DFT-LDA predicts that a neutral Ga-on-Sb antisite in Ga2SbBi [P-4m2] (32-atom cell, from the pure elements) (remark: doubtful: it includes the strain energy of another functional's geometry) has an energy of formation of 0.77 eV.